Computed values

Formula	Symmetry	Theory	Remark	Result
Sr5Nb4O15	P-3m1	r²SCAN	has imaginary modes; without LO-TO splitting	highest optical phonon frequency at Γ 876 1/cm
Tl2HgGeTe4	I-42m	HSE06 + spin-orbit coupling	-	undoped conductivity σ along lattice vector a divided by scattering time τ at room temperature 0.0040 ×10¹⁸ per Ω m s; undoped conductivity σ along lattice vector a divided by scattering time τ at 600 K 0.24 ×10¹⁸ per Ω m s; undoped conductivity σ along lattice vector a divided by scattering time τ at 900 K 1.2 ×10¹⁸ per Ω m s; c-axis electrical conductivity per relaxation time σ/τ of the undoped material at room temperature 0.0034 ×10¹⁸ per Ω m s; c-axis electrical conductivity per relaxation time σ/τ of the undoped material at 600 K 0.21 ×10¹⁸ per Ω m s; c-axis electrical conductivity per relaxation time σ/τ of the undoped material at 900 K 1.1 ×10¹⁸ per Ω m s
tetragonal Ca₃BN₃	P4/mmm	r²SCAN	-	phonon free energy at 50 K 74 meV per atom; phonon free energy at 100 K 73 meV per atom; phonon free energy at 200 K 65 meV per atom; phonon free energy at 298 K 48 meV per atom; phonon free energy at 600 K -37 meV per atom; phonon free energy at 1000 K -204 meV per atom
orthorhombic silver cadmium tin sulfide Ag₂CdSnS₄	Pmn2₁	r2SCAN+rVV10	-	single-axis rms displacement u_rms (Ag, 0 K) 0.058 angstrom; single-axis rms displacement u_rms (Cd, 0 K) 0.050 angstrom; single-axis rms displacement u_rms (Sn, 0 K) 0.041 angstrom; single-axis rms displacement u_rms (S, 0 K) 0.056 angstrom